## ScAlN2 (P4/mmm)
DFT-PBEsol results
remark: doubtful
static dielectric constant ε0: 67.1